DFT results

Within PBEsol ΔSCF on r2SCAN+rVV10 geometries, a surface Cu atom (bonded to 9 Cu, and to 2 Al of the adsorbate; 0.1 Å above the adsorbate-free surface's top heavy atom) beside reacted Al2Cl6 (split into Al2Cl5 (on Cu) and Cl (on Cu)) on adsorbate-free Cu(111) (adsorbed at an areal density of 1.14/nm²) (remark: its lab check passed, but had no case like this; other products may be lower) is found to have a core-level Cu 2p3/2 binding energy (from the Fermi level, calibrated to one measured line) of 933.21 eV and a core-level Cu 2p3/2 binding-energy shift (relative to the substrate's own line) of 0.40 eV.